DFT results

DFT (r2SCAN) predicts that Ti2MnB2 (P4/mbm) has a ΔHf of -0.75 eV per atom.
r2SCAN+rVV10 predicts that wurtzite zinc telluride(11-20) has an ionization potential (IP) of 5.43 eV. In experiments on ZnTe (cubic), the ionisation energy is 5.76 eV (298 K, photoelectric threshold).
DFT (r2SCAN) gives LiGe2N3 (Cmc21) a bulk elastic modulus of 136 GPa.
hybrid DFT (HSE06) predicts that CsLuCdTe3 (Cmcm) has a computed VBM–CBM gap of 2.25 eV.
DFT (r2SCAN) gives antiperovskite Cr3AsN a bulk elastic modulus of 153 GPa.
DFT (r2SCAN) predicts that corundum-type thallium(III) oxide has a crystallographic density Dx of 10.52 g/cm³, an energy relative to competing phases of 23 meV per atom, a crystal binding energy relative to isolated atoms of 3.27 eV per atom and a DOS at EF of 0.05 per eV per atom. In the lab, Tl2O3 (Ia-3) shows a density of 10.038 g/cm³ (273 K, vacancy-containing, oxygen-deficient sample) and a cohesive energy of 3.12 eV per atom (heats of formation).
a photovoltaic cell's simulation (drift-diffusion from r2SCAN and HSE06, with an input set by hand) predicts that La3CuSnSe7 (P63) (light: 520, lifetime: 1, gap: HSE06, bands: semilocal, shift: -0.53) (remark: with an input set by hand) has a laser power converter efficiency at a wavelength of 520 nm of 41.7 %, an open-circuit voltage (VOC) at a laser wavelength of 520 nm of 1.23 V, an Isc per watt of incident laser power at 520 nm of 401 mA/W and a fill factor under 520 nm laser illumination of 85 %.
DFT (r2SCAN) gives Fe2ReAl (P4/mmm) a volume per atom of 12.9 Å³ per atom.
DFT (r2SCAN) predicts that chalcopyrite cadmium tin phosphide has a relative total energy ΔE in the α-NaFeO2 structure of 213 meV per atom.
DFT (r2SCAN) gives the (121) surface of BaIn2 (Imma) a surface formation energy of 0.61 J m⁻².
hybrid DFT (HSE06) gives In2GeSe (I-42d) a ΔHf of -0.30 eV per atom.
DFT (r2SCAN) predicts that TiGeSi (Cmcm) has a crystallographic density Dx of 5.42 g/cm³, an energy relative to competing phases of 83 meV per atom, a crystal binding energy relative to isolated atoms of 4.86 eV per atom and a DOS at EF of 0.28 per eV per atom.
PBEsol+DMFT at 600 K with a fixed double counting predicts that Mn2CoGe (I-4m2) has a proportion of states on the magnetic ions at the poorer edge of the DMFT band gap, defined as 0 if the gap is absent or set by a broad band of 0.00 % and a mean long-time local moment on manganese in dynamical mean-field theory of 2.55 Bohr magnetons.
r2SCAN+U predicts that MgMnTi2O6 (R-3) has a G of 81 GPa and an E of 211 GPa.
PBEsol+DMFT at 600 K, paramagnetic predicts that angelellite (Fe4O3(AsO4)2) (P-1) has a largest instantaneous local magnetic moment along one axis from DMFT of 4.75 Bohr magnetons, a largest dynamically screened local magnetic moment along a single axis in the paramagnetic phase (DMFT) of 4.73 Bohr magnetons and a DMFT band gap in the paramagnetic phase of 3.7 eV.
r2SCAN+U, at 300 K with vibrations gives Li2VF5 (C2/c) a r2SCAN+U volume at 300 K including vibrational effects of 10.76 Å³ per atom.
r2SCAN+U gives NaFe3O5 (Pnnm) a computed smallest direct band-gap energy Eg,dir of 1.55 eV.
diffusion Monte Carlo on cohesion (with LDA's fixed nodes, against r2SCAN) predicts that Li3BO3 (P21/c) has a ΔE_coh (DMC − DFT) of 0.00 eV per atom.
r2SCAN+U predicts that vanadium dioxide(M) has a G of 100 GPa and an E of 257 GPa.
r2SCAN+rVV10 predicts that MnC6O2N6H8 (C2/m) has a crystallographic density Dx of 1.66 g/cm³, an energy relative to competing phases of 295 meV per atom and a crystal binding energy relative to isolated atoms of 4.66 eV per atom.
hybrid DFT (HSE06) predicts that BaMg2O3 (Cmc21) has a computed VBM–CBM gap of 5.09 eV.
hybrid DFT (HSE06) gives K4ZrTe4 (P42/nmc) a computed VBM–CBM gap of 2.93 eV.
diffusion Monte Carlo on cohesion (with LDA's fixed nodes) gives Ba3Sr4O7 (Immm) a diffusion Monte Carlo cohesive energy of 5.17 eV per atom.
DFT (r2SCAN) gives SmNpO4 (Fddd) a bulk elastic modulus of 157 GPa.
hybrid DFT (HSE06) gives Ag2HgSiTe4 (I-42m) a computed VBM–CBM gap of 0.64 eV.
DD-RSH-CAM with spin-orbit coupling predicts that RbZn4P3 (P4/mmm) has an offset of the lowest direct gap above the band gap calculated with DD-RSH-CAM of 0.00 eV.
r2SCAN with independent particles and HSE06's gap gives BaCa2MgSi2O8 (P-3) (gap: HSE06, wavelength: 193, thickness: 500) a variation of the optical absorption onset with polarisation of 0.50 eV, an abs. coeff. (193 nm) of 0.00 per μm, a theoretical maximum solar cell efficiency for a film 500 nm thick of 0.0 %, an independent-particle electronic dielectric constant of 3.04 and an Abbe number of 60.6.
DFT (r2SCAN) predicts that SrPb2SnTe4 (R-3m) has a volume per atom of 35.1 Å³ per atom.
revTPSS gives O3-NaScO2 (type: chalcopyrite) a ΔE (chalcopyrite − this phase) of 202 meV per atom.
DFT (r2SCAN) predicts that the (11-20) surface of MnAl3 (P-6m2) has a surface formation energy of 1.38 J m⁻².
DFT (r2SCAN) gives V7W (R-3m) a crystallographic density Dx of 8.19 g/cm³, an energy relative to competing phases of 9 meV per atom, a crystal binding energy relative to isolated atoms of 5.11 eV per atom and a DOS at EF of 1.18 per eV per atom.
hybrid DFT (HSE06) predicts that rubidium trisulfide (Rb2S3) (Cmc21) has a computed smallest direct band-gap energy Eg,dir of 2.45 eV.